Y3N2 [R-3m], face: (0 0 1)
functional: optB86b-vdW
minimum surface energy among terminations of the (001) plane: 1.12 J/m²
WF of the (001) termination with the lowest surface energy: 4.18 eV

pyrochlore Y2Ti2O7
functional: r2SCAN+rVV10
minimum surface energy among terminations of the (001) plane: 1.58 J/m²

scheelite-type CaZnF4
functional: r2SCAN
minimum surface energy among terminations of the (001) plane: 0.603 J/m²

CuAlTe2 [I-42d], face: (0 0 1)
functional: r2SCAN
minimum surface energy among terminations of the (001) plane: 0.382 J/m²

IrAl3 [P63/mmc], face: (0 0 1)
functional: r2SCAN
minimum surface energy among terminations of the (001) plane: 1.39 J/m²
WF of the (001) termination with the lowest surface energy: 4.46 eV

tetragonal CuBS2 [#122]
functional: r2SCAN+rVV10
minimum surface energy among terminations of the (001) plane: 0.727 J/m²

YCo3Ni2 [P6/mmm], face: (0 0 1)
functional: r2SCAN
minimum surface energy among terminations of the (001) plane: 1.30 J/m²
WF of the (001) termination with the lowest surface energy: 2.39 eV

Nb2GaC MAX phase [P63/mmc], face: (0 0 1)
functional: r2SCAN
minimum surface energy among terminations of the (001) plane: 1.93 J/m²
WF of the (001) termination with the lowest surface energy: 4.39 eV

Ba2HfO4 [I4/mmm]
functional: r2SCAN+rVV10
minimum surface energy among terminations of the (001) plane: 0.729 J/m²

ZB GaAs
functional: r2SCAN+rVV10
minimum surface energy among terminations of the (001) plane: 1.108 J/m²

tetragonal MnCoAl2 [#123], face: (0 0 1)
functional: r2SCAN
minimum surface energy among terminations of the (001) plane: 1.71 J/m²

orthorhombic ZrMnFe [#63], face: (0 0 1)
functional: r2SCAN
minimum surface energy among terminations of the (001) plane: 1.60 J/m²
WF of the (001) termination with the lowest surface energy: 3.86 eV

hexagonal PrPt5 [#191], face: (0 0 1)
functional: r2SCAN+rVV10
minimum surface energy among terminations of the (001) plane: 2.01 J/m²
WF of the (001) termination with the lowest surface energy: 3.00 eV

monoclinic Rb2Ga2Se3 [#12], face: (0 0 1)
functional: r2SCAN+rVV10
minimum surface energy among terminations of the (001) plane: 0.45 J/m²

stannite-type Cu2ZnGeS4
functional: r2SCAN+rVV10
minimum surface energy among terminations of the (001) plane: 0.653 J/m²

tetragonal AgHg2InTe4 [#121], face: (0 0 1)
functional: r2SCAN
minimum surface energy among terminations of the (001) plane: 0.13 J/m²

hexagonal Zr4SiC3 [#194], face: (0 0 1)
functional: r2SCAN
minimum surface energy among terminations of the (001) plane: 2.39 J/m²

monoclinic Li3Cu6Al [#11], face: (0 0 1)
functional: PBEsol
minimum surface energy among terminations of the (001) plane: 0.67 J/m²

YAG (Y3Al5O12), face: (0 0 1)
functional: PBEsol
minimum surface energy among terminations of the (001) plane: 1.49 J/m²

tetragonal Ba3Bi2O6 [#139]
functional: r2SCAN
minimum surface energy among terminations of the (001) plane: 0.699 J/m²

pyrochlore Lu2Sn2O7
functional: r2SCAN+rVV10
minimum surface energy among terminations of the (001) plane: 1.965 J/m²

SrCu2GeS4 [I-42m]
functional: r2SCAN
minimum surface energy among terminations of the (001) plane: 0.313 J/m²

Ti2ZnN MAX phase, face: (0 0 1)
functional: r2SCAN
minimum surface energy among terminations of the (001) plane: 1.53 J/m²
WF of the (001) termination with the lowest surface energy: 4.48 eV

anti-bixbyite Zn3N2
functional: r2SCAN+rVV10
minimum surface energy among terminations of the (001) plane: 1.467 J/m²

Ca4Fe9O17 [C2], face: (0 0 1)
functional: r2SCAN
minimum surface energy among terminations of the (001) plane: 1.05 J/m²
WF of the (001) termination with the lowest surface energy: 4.69 eV

ThGeO4 [I41/a]
functional: r2SCAN
minimum surface energy among terminations of the (001) plane: 1.077 J/m²

scheelite-type BaWO4
functional: r2SCAN+rVV10
minimum surface energy among terminations of the (001) plane: 0.576 J/m²

ScPdSn [P-62c], face: (0 0 1)
functional: r2SCAN
minimum surface energy among terminations of the (001) plane: 1.08 J/m²

tetragonal BaAgSF [#129]
functional: r2SCAN+rVV10
minimum surface energy among terminations of the (001) plane: 0.999 J/m²

zinc-blende AlAs
functional: r2SCAN
minimum surface energy among terminations of the (001) plane: 1.209 J/m²

hexagonal GdZnSi [#187], face: (0 0 1)
functional: r2SCAN+rVV10
minimum surface energy among terminations of the (001) plane: 1.63 J/m²
WF of the (001) termination with the lowest surface energy: 3.60 eV

La2Sn2O7 [Fd-3m]
functional: r2SCAN+rVV10
minimum surface energy among terminations of the (001) plane: 1.818 J/m²